DFT results

Zn6 cluster adsorbed on clean RuAl(110), unreacted adsorbed state | r²SCAN+rVV10 (remark: this method missed its lab check; a larger cell may hold a lower, longer shape; the slab's magnetism may be an artefact) | energy of the heaped or upright form relative to the flat-lying form 1.95 eV